Computed values

The reaction [C2H3O2]* + Ru(dmpd)2 → dmpd* + [C2H3O2]Ru(dmpd) (Ru(dmpd)2 = bis(2,4-dimethylpentadienyl)ruthenium) at a full inhibitor layer of acetic acid (bound by AcOH + OH* → C2H3O2* + H2O; 3.4 per nm²) on a-SiO₂ with a surface OH coverage of 4.1 per nm² (simulation cell cross-section 1.45 nm²) was studied in HSE06-D3(BJ)//r2SCAN+rVV10 (remark: not checked against measurements; a higher saddle may lie on the way; from a constrained structure, not a true saddle; one patch of a glass that a learned potential made; the slab has a lower form), where its ΔETS (vs. separated reactants) equals 3.05 eV and its barrier height measured from the adsorbed state equals 3.86 eV. Within rev-vdW-DF2//r2SCAN+rVV10, the reaction [C6H13S]* + Ru(EtCp)2 → EtCp* + [C6H13S]Ru(EtCp) (Ru(EtCp)2 = bis(ethylcyclopentadienyl)ruthenium) at a full inhibitor layer of hexanethiol (bound by HexSH → C6H13S* + ½ H2; 5.6 per nm²), less one molecule per cell, on clean TiN (100) facet (simulation cell cross-section 1.78 nm²) (remark: not checked against measurements; from a constrained structure, not a true saddle) is found to have a ΔETS (vs. separated reactants) of 5.63 eV and a barrier height measured from the adsorbed state of 6.19 eV. The reaction O-H* + MoO2Cl2 → O-MoO2Cl* + HCl at a full inhibitor layer of trimethoxy(propyl)silane (bound by Si(nPr)(OMe)3 + H* → SiC5H13O2* + CH4O; 1.6 per nm²), less one molecule per cell, on a-Ta₂O₅ with a surface OH coverage of 4.7 per nm² (simulation cell cross-section 1.27 nm²) was studied in r2SCAN+rVV10 (remark: not checked against measurements; an unconfirmed saddle; one patch of a glass that a learned potential made; the slab has a lower form), where its ΔETS (vs. separated reactants) equals -0.57 eV, its barrier height measured from the adsorbed state equals 0.60 eV and its TS energy on the inhibited surface relative to that on the uninhibited surface, each at its best site equals 0.68 eV. The reaction O-H* + MoO2Cl2 → O-MoO2Cl* + HCl at a full inhibitor layer of aniline (bound by aniline + OH* → C6H6N* + H2O; 4.2 per nm²) on a-HfO₂ with a surface OH coverage of 6.7 per nm² (simulation cell cross-section 1.19 nm²) was studied in HSE06-D3(BJ)//r2SCAN+rVV10 (remark: not checked against measurements; an unconfirmed saddle; one patch of a glass that a learned potential made), where its ΔETS (vs. separated reactants) equals 0.24 eV, its barrier height measured from the adsorbed state equals 0.83 eV and its TS energy on the inhibited surface relative to that on the uninhibited surface, each at its best site equals 1.40 eV. The reaction HfCp(NMe2)3 → C11H22HfN3* + H* (by C-H scission; HfCp(NMe2)3 = (cyclopentadienyl)tris(dimethylamido)hafnium) at a full inhibitor layer of pyridine (bound by pyridine → C5H4N* + ½ H2; 4.7 per nm²), less one molecule per cell, on bare W(110) (1.48 nm² cell) was studied in rev-vdW-DF2//r2SCAN+rVV10 (remark: not checked against measurements; the inhibitors move aside, over an unknown barrier), where its ΔETS (vs. separated reactants) equals 0.49 eV, its barrier height measured from the adsorbed state equals 1.45 eV and its TS energy on the inhibited surface relative to that on the uninhibited surface, each at its best site equals 3.16 eV. The reaction O-H* + MoCl5 → O-MoCl4* + HCl at a full inhibitor layer of ethanethiol (bound by EtSH + OH* → C2H5S* + H2O; 4.5 per nm²) on amorphous Al2O3 with 7.2 OH per nm² (1.11 nm² cell) was studied in rev-vdW-DF2//r2SCAN+rVV10 (remark: not checked against measurements; an unconfirmed saddle; one patch of a glass that a learned potential made; the slab has a lower form), where its ΔETS (vs. separated reactants) equals 1.09 eV, its barrier height measured from the adsorbed state equals 2.14 eV and its TS energy on the inhibited surface relative to that on the uninhibited surface, each at its best site equals 2.11 eV. Within rev-vdW-DF2//r2SCAN+rVV10, the reaction Ru(tmm)(CO)3 → Ru(tmm)(CO)2* + CO* (Ru(tmm)(CO)3 = tricarbonyl(trimethylenemethane)ruthenium) at a full inhibitor layer of ethanol (bound by EtOH → C2H5O* + ½ H2; 4.7 per nm²), less one molecule per cell, on bare copper(111) (simulation cell cross-section 1.48 nm²) (remark: not checked against measurements; the inhibitors move aside, over an unknown barrier; the top may be a constrained point on the way into the layer) is found to have a ΔETS (vs. separated reactants) of 0.88 eV and a TS energy on the inhibited surface relative to that on the uninhibited surface, each at its best site of 0.94 eV. Within optB88-vdW//r2SCAN+rVV10, the reaction HfCp2Cl2 → Hf(C5H5)2Cl* + Cl* (HfCp2Cl2 = dichlorobis(cyclopentadienyl)hafnium) on hydroxylated monoclinic ZrO₂(1̄11) with 4.5 bridging OH nm⁻² (simulation cell cross-section 1.33 nm²) (remark: r2SCAN+rVV10 missed its lab check on barriers) is found to have a ΔETS (vs. separated reactants) of -1.46 eV. Within optB88-vdW//r2SCAN+rVV10, the reaction N-[C4H8O]* + Mo(NtBu)2(NMe2)2 → N-Mo(NtBu)2(NMe2)* + [C4H8O]NMe2* (Mo(NtBu)2(NMe2)2 = bis(tert-butylimido)bis(dimethylamido)molybdenum) at a full inhibitor layer of butanal (bound by butanal → C4H8O*; 0.9 per nm²) on amorphous Si₃N₄, surface groups: 4.3 NH₂/nm² + 4.3 NH/nm² (simulation cell cross-section 1.16 nm²) (remark: not checked against measurements; from a constrained structure, not a true saddle; its edge-sharing tetrahedra may be unusually reactive; one patch of a glass that a learned potential made; the slab has a lower form) is found to have a ΔETS (vs. separated reactants) of 3.68 eV. Within rev-vdW-DF2//r2SCAN+rVV10, the reaction [C4H9S]* + RuCp2 → C5H5* + [C4H9S]Ru(C5H5) (RuCp2 = bis(cyclopentadienyl)ruthenium) at a full inhibitor layer of butanethiol (bound by BuSH → C4H9S* + ½ H2; 5.7 per nm²) on bare ruthenium(0001) (simulation cell cross-section 1.57 nm²) (remark: not checked against measurements; a higher saddle may lie on the way; an inhibitor lifts off the surface, over an unknown barrier; from a constrained structure, not a true saddle; includes a rearrangement of the surface; the top may be a constrained point on the way into the layer) is found to have a ΔETS (vs. separated reactants) of 3.96 eV and a barrier height measured from the adsorbed state of 4.48 eV. Within PBE0-D3(BJ) on r2SCAN+rVV10 geometries, the reaction Si-N + H2O → Si-OH + H-N of one molecule with one Si-N bond in amorphous SiOCN (hydrogen content 11 at.%, cell composition Si₄₀O₄₀N₁₈C₁₀H₁₄) (single site selected for a low product, r(Si–N) = 1.75 Å, 2 O + 2 N on the attacked Si, 3 Si on the leaving N, angles to the bond 125°/126°) (remark: barely checked against measurements; the glass is a bond-switching model; probably about 0.2 eV too low, to judge by coupled cluster on molecules) is found to have a transition state energy ETS (referenced to the free gas and pristine glass) of 1.11 eV and an energy barrier relative to the most stable pre-reaction complex at the bond of 1.75 eV. Within HSE06-D3(BJ)//r2SCAN+rVV10, the reaction C4H9S* + H2 → BuSH + H* at a full inhibitor layer of butanethiol (bound by BuSH + OH* → C4H9S* + H2O; 5.6 per nm²) on Cu2O(100) with 5.6 bridging OH per nm² (a model of copper's native oxide) (1.43 nm² cell) (remark: r2SCAN+rVV10 missed its lab check on layers' densities and losses; a higher saddle may lie on the way) is found to have a ΔETS (vs. separated reactants) of 1.84 eV and a maximum barrier from a local minimum on the reaction path of 1.39 eV. Within optB88-vdW//r2SCAN+rVV10, the reaction MoCl5 → MoCl4* + Cl* at a full inhibitor layer of aniline (bound by aniline → C6H6N* + ½ H2; 2.0 per nm²), less one molecule per cell, on bare cobalt(0001) (simulation cell cross-section 1.47 nm²) (remark: not checked against measurements; an unconfirmed saddle) is found to have a ΔETS (vs. separated reactants) of -4.28 eV. Within rev-vdW-DF2 on r2SCAN+rVV10 geometries, the reaction B-O + H2O → B-OH + H-O of one molecule with one B-O bond in BSG (Si₃₀B₈O₇₂, B:Si = 4:15) (single site chosen for a low-energy product: bond length 1.37 Å, B under attack with 3 O neighbors, departing O with 2 B neighbors and a bond angle of 130°) (remark: barely checked against measurements; the glass is a bond-switching model; probably about 0.2 eV too low, to judge by coupled cluster on molecules) is found to have a transition state energy ETS (referenced to the free gas and pristine glass) of 0.44 eV and an energy barrier relative to the most stable pre-reaction complex at the bond of 0.88 eV. Within ωB97M-V//r2SCAN+rVV10, the reaction O-H* + Ru(EtCp)2 → O-Ru(EtCp)* + EtCpH (Ru(EtCp)2 = bis(ethylcyclopentadienyl)ruthenium) at a full inhibitor layer of acetylacetone (enol) (bound by Hacac + OH* → C5H7O2* + H2O; 2.0 per nm²), less one molecule per cell, on a-TiO₂ with a surface OH coverage of 4.1 per nm² (simulation cell cross-section 1.46 nm²) (remark: not checked against measurements; one patch of a glass that a learned potential made) is found to have a ΔETS (vs. separated reactants) of 1.82 eV, a barrier height measured from the adsorbed state of 2.91 eV, a reaction energy from the separated reactants to the adsorbed products of 0.52 eV and a ΔE_rxn (separated reactants → separated products) of 1.50 eV. Within rev-vdW-DF2 on r2SCAN+rVV10 geometries, the reaction Si-CH3 + NH3 → Si-NH2 + CH4 of one molecule with one Si-CH3 bond in organosilicate glass (SiCOH) with two methyl groups to three Si (modelled as Si27C18O45H54) (at one 1.83 Å bond picked for a low transition state, with the attacked Si bonded to 3 O and 1 C, and the leaving C to 3 H and 1 Si at angles of 110°, 110° and 112° to the bond) (remark: barely checked against measurements; the glass is a bond-switching model; probably about 0.2 eV too low, to judge by coupled cluster on molecules) is found to have a transition state energy ETS (referenced to the free gas and pristine glass) of 1.70 eV and an energy barrier relative to the most stable pre-reaction complex at the bond of 1.36 eV.